crystal & symmetry & system & experiment & functional & result \\
\hline
rock salt lithium iodide & - & (110) surface plane, film thickness 10.5 Å & LiI (Fm-3m): electron affinity 1.4 eV & RPBE & electron affinity 2.04 eV \\
Mo2SeS3 & Cm & freestanding sheet, 1L & - & PBE+D3(BJ) & computed smallest direct gap 1.705 eV \\
InGaSe2 & P-3m1 & - & - & PET-OMat-S+D3(BJ) (machine-learned potential) & volume 27.0 Å³/atom \\
Cs2HF & R-3m & (11-20) surface plane, film thickness 8.6 Å & - & HSE06@PBE & computed band gap 3.12 eV \\
HfPdBi & I4mm & - & - & DFT (PBE) & lattice constant a 3.378 Å; lattice constant c 11.72 Å; density 12.27 g/cm³; mean distance to the nearest neighbour 2.920 Å; shortest distance between two atoms 2.770 Å \\
CsKCl2 & P2_1/m & neutral cesium on the potassium site, 32-site supercell, all Δμ = 0 relative to the elemental phases & - & DFT (PBEsol) & formation energy 0.25 eV \\
Fe2Ni3 & - & thin film exposing the (100) face, slab thickness ca. 7 Å, Miller indices {211} in the underlying cubic lattice, Pd substitution at the outermost Ni positions & - & DFT (PBE) & mean distance to the nearest neighbour 2.471 Å; height between the outermost atoms 6.759 Å; distance from a replaced site to the nearest atom of the rest of the film 2.601 Å \\
Zn2STe & P3m1 & (11-20) surface plane, film thickness 8.1 Å & - & GLLB-SC & computed smallest direct gap 3.364 eV \\